- Mg2Pb3S4Se in Imm2, #44: r²SCAN hole conductivity effective mass (directional harmonic mean) 1.692 m₀
- Ni6CoSi7 in P4/mmm, #123, -1.5% biaxial strain parallel to (100): r²SCAN near-Fermi-level density of states (DOS, window half-width ≈ 0.4 eV) 0.328 states/eV per atom, half-trace of the in-plane stress tensor (compression negative) -0.366 GPa
- BaSrRu2O6 in Imm2, #44, +1.5% strain applied along the [001] axis: LDA near-Fermi-level density of states (DOS, window half-width ≈ 0.2 eV) 0.704 states/eV per atom, spin polarization near EF 0.61 %, maximum local spin moment 0.906 μB
- cubic perovskite KMnCl3, ε_biax = -3% in the (111) plane, all other strains zero: HISS (remark: doubtful) hole conductivity effective mass (directional harmonic mean) 0.987 m₀